SCAN gives a neutral Li interstitial in ferroelectric LiTaO3 (R3c) (40-atom cell) (remark: doubtful) a total spin moment m<sub>s</sub> of the cell of 0.259 Bohr magnetons and a highest spin magnetic moment among all atomic sites of 0.057 Bohr magnetons.

SCAN predicts that substitutional aluminum on the silicon site (AlSi) in Ge<sub>3</sub>Si<sub>3</sub>N<sub>8</sub> (R3, rhombohedral) (1 out of 6) (remark: doubtful: it includes the strain energy of another functional's geometry) has a substitution energy E<sub>sub</sub> of 0.8 eV.

PET-OMat-S (machine-learned potential) gives YPtCd(110) (I4mm, tetragonal) (12.9 Å thick layer) a surface energy γ of 0.8 J m-2.

PBE gives Ti<sub>3</sub>InO<sub>6</sub> (R3, rhombohedral) an average volume per atom of 11 Å3/atom.

PBEsol predicts that substitutional hydrogen on the oxygen site (HO) in CuO (P4<sub>2</sub>/mmc, tetragonal) (1 out of 16) has a D(E) averaged from about 0.4 eV below to about 0.4 eV above E<sub>F</sub> of 0.519 states/eV per atom.

r2SCAN predicts that substitutional arsenic on the selenium site (AsSe) in KNaSe (F-43m, cubic) (1 out of 8) (remark: doubtful) has a highest spin magnetic moment among all atomic sites of 0.560 Bohr magnetons.

TASK gives a neutral Sn vacancy in Sn2GeSiO8 (Cmmm) (24-atom cell) a highest spin magnetic moment among all atomic sites of 0.560 Bohr magnetons.

GFN1-xTB (tight binding) predicts that substitutional nitrogen on the carbon site (NC) (site 5 of 5) in TaSi<sub>4</sub>C<sub>5</sub> (P3m1, trigonal) (1 out of 20) has a D(E) averaged from about 0.4 eV below to about 0.4 eV above E<sub>F</sub> of 0.231 states/eV per atom.